First-principles data

formula	symmetry	system	measured	method	result
Mn4CoGa	P42/mmc	-	-	r2SCAN meta-GGA	modulus of rigidity 73 GPa; Young's modulus 177 GPa
BiAl3Te3	R-3m, #166	-	-	r2SCAN+rVV10	magnetization M 0.00 μB/atom
CoNi$_{2}$Ge$_{2}$	C2/c, #15	-	-	r2SCAN meta-GGA	density 8.60 g/cm^3; decomposition energy (negative if stable) 25 meV/atom; cohesive energy 4.54 eV atom⁻¹; N(E$_{F}$) 0.47 per eV per atom
GaV$_{2}$O$_{4}$	I4$_{1}$/amd, #141	-	-	r2SCAN+U	density 5.32 g/cm^3; decomposition energy (negative if stable) -44 meV/atom
Ag2ZnSnS3	Ima2	-	-	r2SCAN+rVV10	magnetization M 0.00 μB/atom
Ge$_{2}$IrO$_{6}$	P$\bar{4}$2$_{1}$m, #113	-	-	r2SCAN meta-GGA	magnetization M 0.00 μB/atom
CaGa$_{2}$GeN$_{4}$	I$\bar{4}$2m, #121	spin-paired calculation	-	r2SCAN meta-GGA	enthalpy of formation -0.61 eV atom⁻¹
AgZnInSe$_{3}$	Cm, #8	-	-	r2SCAN+rVV10	incompressibility 58 GPa
SrZr(BO$_{3}$)$_{2}$	R$\bar{3}$c, #167	-	-	r2SCAN meta-GGA	density 4.00 g/cm^3; decomposition energy (negative if stable) -4 meV/atom; cohesive energy 6.83 eV atom⁻¹
Gd$_{2}$Zn$_{2}$O$_{5}$	Pbcn, #60	-	-	r2SCAN meta-GGA	enthalpy of formation -2.71 eV atom⁻¹
Fe2TiSb	Fm-3m	double counting: fixed, bands: r2scan, kelvin: 600	-	r2SCAN+DMFT at 600 K with a fixed double counting	smaller of the magnetic-ion shares of the valence and conduction band edge states in DMFT, taken as 0 when no gap exists or a wide band sets it 0.00 %
NiS	F$\bar{4}$3m, #216	-	-	r2SCAN+rVV10	magnetization M 0.00 μB/atom
Cr$_{2}$Si	Immm, #71	-	-	r2SCAN meta-GGA	magnetization M 0.66 μB/atom
Ni2Fe3AlO8	Imma	-	NiFe1.5Al0.5O4 (alloy, Fd-3m): saturation moment per atom 0.071 μB (slowly cooled from 1400 C)	r2SCAN meta-GGA	magnetization M 0.00 μB/atom
Na$_{3}$Mn$_{2}$P$_{3}$	Cmcm, #63	-	-	r2SCAN meta-GGA	mean atomic volume 18.3 Å3/atom
RhTaMoO$_{7}$	C2, #5	-	-	r2SCAN+rVV10	density 7.25 g/cm^3; decomposition energy (negative if stable) 23 meV/atom; cohesive energy 6.17 eV atom⁻¹
MnNiGa	I4mm, #107	-	-	r2SCAN meta-GGA	energy gain ΔE of the spin-spiral (SS) state vs. the lowest collinear state 0.0 meV per magnetic atom; twist rate of the spin spiral 0 ° per nm; departure from collinearity between the closest mutually rotated neighbouring moments in the spiral 0.00 °; fractional lowering of the spin-twist energy by competing exchange 25 %
AuIn$_{2}$Sn	P$\bar{3}$m1, #164	-	-	DFT (PBEsol)	incompressibility 63 GPa
Bi$_{2}$IrO$_{5}$	Immm, #71	-	-	r2SCAN+rVV10	mean atomic volume 13.0 Å3/atom
FeCo$_{5}$In$_{2}$N$_{2}$	I4/mmm, #139	-	-	r2SCAN meta-GGA	incompressibility 206 GPa
LiAgSn$_{2}$F$_{10}$·2H$_{2}$O	P1, #1	-	-	r2SCAN meta-GGA	mean atomic volume 11.8 Å3/atom
HfRu$_{3}$	Pm$\bar{3}$m, #221	-	-	r2SCAN meta-GGA	mean atomic volume 15.1 Å3/atom
Gd$_{4}$O$_{5}$	C2/m, #12	-	-	r2SCAN meta-GGA	mean atomic volume 16.6 Å3/atom
ZnSnSiO$_{5}$	Pnma, #62	-	-	r2SCAN+rVV10	density 4.91 g/cm^3; decomposition energy (negative if stable) 51 meV/atom; cohesive energy 5.28 eV atom⁻¹